PBEsol on rescaled r2SCAN geometries predicts that a chlorine interstitial in tantalum diboride [P6/mmm, no. 191] (in 1 bar HCl + 1 bar H2, provided no compound precipitates) (remark: not checked against measurements; the real crystal is probably full of vacancies, unlike this ideal one; the small cell strains the interstitial, raising its energy) has a log10 of the equilibrium concentration of dissolved Cl in atoms per host atom at 100 °C of -166.6, a log10 of the equilibrium concentration of dissolved Cl in atoms per host atom at 400 °C of -94.9 and a log10 of the equilibrium concentration of dissolved Cl in atoms per host atom at 800 °C of -61.5. r2SCAN+rVV10 on rescaled r2SCAN geometries gives a chlorine interstitial in tungsten hemicarbide [P-31m, no. 162] (in 1 bar HCl + 1 bar H2, provided no compound precipitates) (remark: not checked against measurements) a log10 of the equilibrium concentration of dissolved Cl in atoms per host atom at 100 °C of -87.9, a log10 of the equilibrium concentration of dissolved Cl in atoms per host atom at 400 °C of -51.4 and a log10 of the equilibrium concentration of dissolved Cl in atoms per host atom at 800 °C of -34.4. RPBE on rescaled r2SCAN geometries predicts that Cl at a vacancy trap site in vanadium metal [Im-3m, no. 229] (equilibrium vacancies, 1 bar Cl2, compound formation excluded) (remark: not checked against measurements; run without spin, though r2SCAN would give the crystal moments) has a log10 of the equilibrium concentration of dissolved Cl in atoms per host atom at 100 °C of -23.8, a log10 of the equilibrium concentration of dissolved Cl in atoms per host atom at 400 °C of -14.6 and a log10 of the equilibrium concentration of dissolved Cl in atoms per host atom at 800 °C of -10.3.